copper(II) metasilicate (Pmma) was studied in mBEEF (remark: not the ground state), where its largest atomic spin magnetic moment equals 0.715 μ_B.